DFT results

When monoclinic Cu2(CO3)Br2 (C2) is calculated with a study of an altermagnet's splitting in HSE06 (with r²SCAN's k-mesh correction) (remark: from a coarse k-mesh), the average altermagnetic spin splitting (HSE06) is 0.111 eV.
When perovskite RbCuF3 (I4/mcm) is calculated with a test of r²SCAN's magnetic order (no splitting calculated), the average altermagnetic spin splitting (HSE06) is 0.000 eV.
We ran a study of an altermagnet's splitting in HSE06 (with r²SCAN's k-mesh correction) on monoclinic CoRhO(PO4) (C2/c) (remark: from a coarse k-mesh) and found that its average altermagnetic spin splitting (HSE06) is 0.087 eV.
When FeO (P21/c) is calculated with a test of r²SCAN+U's magnetic order (no splitting calculated), the average altermagnetic spin splitting (HSE06) is 0.000 eV.